Computed values

α-cristobalite SiO2(101) slab bearing 4.9 single silanols (≡Si-OH) per square nanometer of surface, band of the bend of OH bonded to Si (one mode per cell) at the reacting site after the step O-SiMe3* + InMe3 → O-InMe2* + SiMe4 (earlier: SiMe3(NMe2) binds at O-H and loses NMe2 as HNMe2), 1.6 nm² cell by DFT (PBEsol) (remark: such values missed their lab check in r2SCAN+rVV10; another conformer than in r2SCAN+rVV10; the product may have lower forms) -> vibrational frequency in the harmonic approximation 1099 cm⁻¹